Computed values

Q: What does r2SCAN give for In3Al2P4As (Imm2, #44)?
A: The energy of formation is -0.50 eV per atom.

Task: estimate the PBEsol+DMFT result for the (110) HfMoO4 surface (I41/amd, #141) (5.3 Å thick film).
Answer: largest lasting moment of a d shell in the paramagnet 1.866 μB and largest instantaneous moment of a d shell 2.198 μB

Q: What does HSE06 give for Cl substituting for S (site 2 of 2) in Cd2SSe (Pmm2) (1 in 6) (remark: doubtful: it includes the strain energy of another functional's geometry)?
A: The substitution energy is 0.80 eV.

Task: estimate the r2SCAN+D3(BJ) result for Mg2Cd3S3Te2 (R3m).
Answer: mean electron mass 0.19 electron masses

Task: estimate the HISS result for the (010) Ag2SiSeTe2 surface (Cmc21, #36) (3.7 Å thick film).
Answer: calculated band gap 2.63 eV

Q: What does PBEsol give for a neutral Rh vacancy (V_Rh) (13-fold site) in Rh3Al (P4/mbm, #127) (32 atoms/cell)?
A: The density of states within about 0.4 eV of the Fermi level is 0.904 states/eV per atom.

Task: estimate the WC result for LuInTeSe (Cm, #8) (remark: doubtful: it includes the strain energy of another functional's geometry).
Answer: energy of formation -1.06 eV per atom

Task: estimate the r2SCAN+D3(BJ) result for 1T-TiTe2 (P-3m1).
Answer: lattice constant a 3.780 Å, lattice constant c 6.542 Å, density 6.216 g/cm³, mean distance to the nearest neighbour 2.762 Å and mean spacing of the layers 6.542 Å
When TiTe2 (P-3m1) is measured, a = 3.77, c = 6.51 Å (CdI2 type (C6)) and the density is 6.26 g/cm³ (CdI2 type, X-ray diffraction).

Task: estimate the PET-OMat-S (machine-learned potential) result for LaMn2SiN (Cmcm, #63) (remark: not the ground state).
Answer: energy of formation -0.78 eV per atom

Q: What does PBEsol give for rock-salt ZrN (Fm-3m, #225)?
A: The density of states within about 0.2 eV of the Fermi level is 0.324 states/eV per atom and the mean Fermi velocity is 10.40 10⁵ m/s.

Task: estimate the HSE06 result for a neutral Hf-on-Ta antisite defect (Hf_Ta) (site 1 of 3) in HfTa3V4C8 (Pm, #6) (pure-element reservoirs, 32-atom supercell) (remark: doubtful: it includes the strain energy of another functional's geometry).
Answer: defect formation energy -0.52 eV

Task: estimate the HSE06 result for Mo substituting for Ta in TaCoSi (F-43m) (1 in 8).
Answer: calculated widest gap near the Fermi level 1.516 eV and calculated gap between filled and empty levels 0.000 eV